Calculations on Pt (space group I4/mmm) with DFT-r2SCAN yield a ΔE_f of 0.1 eV per atom.